DFT results

crystal  symmetry  method  result
Rh3Ir2Pd  #123  DFT-r2SCAN  Rh 4d orbital occupancy per atom 8.1; centre of gravity of the occupied Rh 4d states with respect to the Fermi energy -3.15 eV; Ir 5d orbital occupancy per atom 7.8; centre of gravity of the occupied Ir 5d states with respect to the Fermi energy -3.87 eV; Pd 4d orbital occupancy per atom 9.2; centre of gravity of the occupied Pd 4d states with respect to the Fermi energy -3.10 eV
C7H8ClNOZn  P212121  r²SCAN+rVV10  C 2p orbital occupancy per atom 2.8; occupied C 2p band centre relative to the VBM -4.81 eV; O 2p orbital occupancy per atom 5.0; occupied O 2p band centre relative to the VBM -2.94 eV; Cl 3p orbital occupancy per atom 5.7; occupied Cl 3p band centre relative to the VBM -1.25 eV
La3NiGe2  #62  DFT-r2SCAN  Ge 4s orbital occupancy per atom 1.4; centre of gravity of the occupied Ge 4s states with respect to the Fermi energy -8.05 eV; Ge 4p orbital occupancy per atom 3.1; centre of gravity of the occupied Ge 4p states with respect to the Fermi energy -1.85 eV
Mg2Pt9Sb  #123  DFT-r2SCAN  Pt 5d orbital occupancy per atom 9.1; centre of gravity of the occupied Pt 5d states with respect to the Fermi energy -3.36 eV; Sb 5s orbital occupancy per atom 1.7; centre of gravity of the occupied Sb 5s states with respect to the Fermi energy -9.93 eV; Sb 5p orbital occupancy per atom 3.0; centre of gravity of the occupied Sb 5p states with respect to the Fermi energy -5.77 eV
HgNi2S3  #164  DFT-r2SCAN  Hg 5d orbital occupancy per atom 10; centre of gravity of the occupied Hg 5d states with respect to the Fermi energy -7.08 eV; Ni 3d orbital occupancy per atom 8.6; centre of gravity of the occupied Ni 3d states with respect to the Fermi energy -2.58 eV; S 3p orbital occupancy per atom 4.6; centre of gravity of the occupied S 3p states with respect to the Fermi energy -4.04 eV
BaGeO3  P212121  DFT-r2SCAN  O 2p orbital occupancy per atom 5.1; occupied O 2p band centre relative to the VBM -1.54 eV
CaLaFe2Ge4  P1  DFT-r2SCAN  Ge 4s orbital occupancy per atom 1.5; centre of gravity of the occupied Ge 4s states with respect to the Fermi energy -8.84 eV; Ge 4p orbital occupancy per atom 3.1; centre of gravity of the occupied Ge 4p states with respect to the Fermi energy -3.00 eV
Mn2FeSi  #216  DFT-r2SCAN  Mn 3d orbital occupancy per atom 5.8; centre of gravity of the occupied Mn 3d states with respect to the Fermi energy -2.79 eV; Fe 3d orbital occupancy per atom 7.1; centre of gravity of the occupied Fe 3d states with respect to the Fermi energy -1.95 eV; Si 3p orbital occupancy per atom 3.2; centre of gravity of the occupied Si 3p states with respect to the Fermi energy -4.68 eV
layered perovskite Na2Eu2Ti3O10  -  DFT-r2SCAN  Eu 5d orbital occupancy per atom 1.0; centre of gravity of the occupied Eu 5d states with respect to the Fermi energy -3.16 eV; Eu 4f orbital occupancy per atom 6.3; centre of gravity of the occupied Eu 4f states with respect to the Fermi energy -1.18 eV; Ti 3d orbital occupancy per atom 2.0; centre of gravity of the occupied Ti 3d states with respect to the Fermi energy -3.47 eV
Cu3Zn2Si  P63/mmc  DFT-r2SCAN  Cu 3d orbital occupancy per atom 9.8; centre of gravity of the occupied Cu 3d states with respect to the Fermi energy -4.01 eV; Zn 3d orbital occupancy per atom 10; centre of gravity of the occupied Zn 3d states with respect to the Fermi energy -7.93 eV; Si 3p orbital occupancy per atom 3.8; centre of gravity of the occupied Si 3p states with respect to the Fermi energy -4.60 eV
CsKSnO3  #63  DFT-r2SCAN  Cs 5p orbital occupancy per atom 5.9; occupied Cs 5p band centre relative to the VBM -7.44 eV; K 3p orbital occupancy per atom 6.0; occupied K 3p band centre relative to the VBM -11.94 eV; Sn 5s orbital occupancy per atom 0.7; occupied Sn 5s band centre relative to the VBM -5.58 eV
AuNbF10  P-1  r²SCAN+rVV10  Au 5d orbital occupancy per atom 7.9; occupied Au 5d band centre relative to the VBM -5.15 eV; Nb 4d orbital occupancy per atom 2.2; occupied Nb 4d band centre relative to the VBM -4.15 eV; F 2p orbital occupancy per atom 5.4; occupied F 2p band centre relative to the VBM -2.54 eV
bct tin  #139  DFT-r2SCAN  Sn 5s orbital occupancy per atom 1.7; centre of gravity of the occupied Sn 5s states with respect to the Fermi energy -6.54 eV; Sn 5p orbital occupancy per atom 2.3; centre of gravity of the occupied Sn 5p states with respect to the Fermi energy -3.33 eV
YRhSn  #189  DFT-r2SCAN  Y 4d orbital occupancy per atom 2.0; centre of gravity of the occupied Y 4d states with respect to the Fermi energy -2.30 eV; Rh 4d orbital occupancy per atom 8.5; centre of gravity of the occupied Rh 4d states with respect to the Fermi energy -2.25 eV; Sn 5s orbital occupancy per atom 1.3; centre of gravity of the occupied Sn 5s states with respect to the Fermi energy -7.76 eV
Mn2Pd5Au5  #12  DFT-r2SCAN  Mn 3d orbital occupancy per atom 5.4; centre of gravity of the occupied Mn 3d states with respect to the Fermi energy -3.29 eV; Pd 4d orbital occupancy per atom 9.4; centre of gravity of the occupied Pd 4d states with respect to the Fermi energy -2.43 eV; Au 5d orbital occupancy per atom 9.7; centre of gravity of the occupied Au 5d states with respect to the Fermi energy -4.52 eV
Ba2GdTaO6 (barium gadolinium tantalate)  #12  DFT-r2SCAN  Ta 5d orbital occupancy per atom 2.4; occupied Ta 5d band centre relative to the VBM -3.23 eV; O 2p orbital occupancy per atom 5.1; occupied O 2p band centre relative to the VBM -1.75 eV
Cu3MnV4O14  P1  r²SCAN+U  O 2p orbital occupancy per atom 4.9; occupied O 2p band centre relative to the VBM -3.76 eV
ScRuIn  #107  DFT-r2SCAN  Sc 3d orbital occupancy per atom 1.8; occupied Sc 3d band centre relative to the VBM -2.13 eV; Ru 4d orbital occupancy per atom 7.5; occupied Ru 4d band centre relative to the VBM -2.13 eV; In 5s orbital occupancy per atom 1.1; occupied In 5s band centre relative to the VBM -6.33 eV
La4YN5  #79  DFT-r2SCAN  La 5d orbital occupancy per atom 1.6; occupied La 5d band centre relative to the VBM -1.69 eV; La 4f orbital occupancy per atom 0.2; occupied La 4f band centre relative to the VBM -1.14 eV; Y 4d orbital occupancy per atom 1.5; occupied Y 4d band centre relative to the VBM -1.58 eV
Ca3Zn3Ga2  #63  DFT-r2SCAN  Zn 3d orbital occupancy per atom 10; centre of gravity of the occupied Zn 3d states with respect to the Fermi energy -7.35 eV; Ga 4s orbital occupancy per atom 1.6; centre of gravity of the occupied Ga 4s states with respect to the Fermi energy -6.17 eV; Ga 4p orbital occupancy per atom 3.5; centre of gravity of the occupied Ga 4p states with respect to the Fermi energy -2.02 eV
ZnMnZrS4  #74  DFT-r2SCAN  Zn 3d orbital occupancy per atom 10; centre of gravity of the occupied Zn 3d states with respect to the Fermi energy -7.28 eV; Mn 3d orbital occupancy per atom 5.3; centre of gravity of the occupied Mn 3d states with respect to the Fermi energy -2.93 eV; Zr 4d orbital occupancy per atom 2.5; S 3p orbital occupancy per atom 4.9
Rb3Sc3TiSe8  #166  r²SCAN+rVV10  Rb 4p orbital occupancy per atom 6.0; occupied Rb 4p band centre relative to the VBM -11.16 eV; Sc 3d orbital occupancy per atom 1.6; Ti 3d orbital occupancy per atom 2.5; occupied Ti 3d band centre relative to the VBM -2.58 eV; Se 4p orbital occupancy per atom 4.9
Y20Si12C  #10  DFT-r2SCAN  Y 4d orbital occupancy per atom 2.0; centre of gravity of the occupied Y 4d states with respect to the Fermi energy -2.01 eV; Si 3p orbital occupancy per atom 3.2; centre of gravity of the occupied Si 3p states with respect to the Fermi energy -2.05 eV; C 2p orbital occupancy per atom 3.3; centre of gravity of the occupied C 2p states with respect to the Fermi energy -1.98 eV
AuTiS2  #166  DFT-r2SCAN  Au 5d orbital occupancy per atom 9.6; centre of gravity of the occupied Au 5d states with respect to the Fermi energy -3.88 eV; Ti 3d orbital occupancy per atom 2.8; centre of gravity of the occupied Ti 3d states with respect to the Fermi energy -3.11 eV; S 3p orbital occupancy per atom 4.6; centre of gravity of the occupied S 3p states with respect to the Fermi energy -4.33 eV